First-principles data

nickel chromate (C2/m), two-dimensional (2D) nanosheet, 2 layers by DFT-LDA → net moment 0.32 μB/atom
rocksalt scandium mononitride(001) surface (Fm-3m), 15.8 Å film by GGA-PBEsol → work function 3.66 eV
cubic aluminum arsenide(110) surface, 6.1 Å film by rSCAN → electron affinity 5.05 eV; vs expt.: AlAs (F-43m): electron affinity 3.5 eV (300 K)
thortveitite-type cadmium pyroarsenate(110) surface, 10.9 Å film by GGA-PBEsol → ionization energy 7.30 eV
ordered Si0.5Ge0.2Sn0.3 (Cm), Sb dopant on a Si site (site 5 of 5), 10% Sb by GGA-PBEsol → lattice constant a 21.53 Å, lattice constant b 4.188 Å, lattice constant c 5.777 Å, mean distance from the doped site to its 4 nearest neighbours 2.669 Å, change in volume per atom 3.730 %
Zr3Cl2F4, two-dimensional (2D) nanosheet by GGA-PBEsol (remark: doubtful: the cell and its end members may not have kept one structure) → energy of mixing from ZrCl2 and ZrF2 as such sheets -6.228 meV/atom
fluorite-type strontium chloride, Hg dopant on a Sr site, 1 in 16 by GGA-PBEsol → calculated widest gap near the Fermi level 3.121 eV, calculated gap between filled and empty levels 3.121 eV; vs expt.: undoped SrCl2 (Fm-3m): band gap 7.5 eV
indium(I) bromide (Cmcm), Hg dopant on an In site, 1 in 12 by r2SCAN+rVV10 (remark: doubtful: it includes the strain energy of another functional's geometry) → substitution energy 0.69 eV
rutile-type silicon dioxide, B dopant on a Si site, 1 in 8 by GGA-PBEsol → substitution energy 5.14 eV
SnSTe (P3m1), sheet, 1 layer by PBE+D3(BJ) → density of states within about 0.2 eV of the Fermi level 0.408 states/eV per atom
Fe2Ni, film, in (10-10) orientation,, about 10 Å thick ({211} on the underlying cubic axes), with Ru for the outermost Fe by PW91 → density of states within about 0.2 eV of the Fermi level 1.264 states/eV per atom, spin polarisation near the Fermi level -25.47 %, largest spin moment on one atom 2.615 μB
Cu2Cd5 (P6_3/mmc), neutral vacant Cu site (12-fold site), 28-atom cell, Cd-rich by vdW-DF (remark: doubtful: it includes the strain energy of another functional's geometry) → defect formation energy 0.34 eV